Calculations on La$_{6}$Zn$_{5}$In [Cmmm, no. 65] with DFT (r2SCAN) yield a DOS at the Fermi level of 1.11 per eV per atom.
Calculations on LuPd$_{2}$Si$_{2}$ [I4/mmm, no. 139] with DFT (r2SCAN) yield a DOS at the Fermi level of 0.42 per eV per atom.
Calculations on Sr$_{2}$Pd$_{3}$CuAs$_{4}$ [P$\bar{4}$m2, no. 115] with DFT (r2SCAN) yield a DOS at the Fermi level of 0.37 per eV per atom.
With DFT (r2SCAN), we obtain for Y$_{4}$Mg$_{3}$Pd [P4/mmm, no. 123] a DOS at the Fermi level of 0.71 per eV per atom.
Calculations on Y$_{3}$InP [Pnma, no. 62] with r2SCAN+rVV10 yield a DOS at the Fermi level of 0.57 per eV per atom.
Calculations on Sc$_{2}$Rh$_{3}$Zn [P$\bar{3}$m1, no. 164] with DFT (r2SCAN) yield a DOS at the Fermi level of 0.23 per eV per atom.
With DFT (r2SCAN), we obtain for Ca$_{2}$CuGa$_{7}$ [P4mm, no. 99] a DOS at the Fermi level of 0.20 per eV per atom.
Calculations on HfPd$_{5}$Sn [P4/mmm, no. 123] with DFT (r2SCAN) yield a DOS at the Fermi level of 0.20 per eV per atom.